Simulation summary

Within HISS, a freestanding sheet of MnSbTe (space group P3m1, trigonal) (N = 3 layers) is found to have a calculated bandgap energy of 0.00 eV.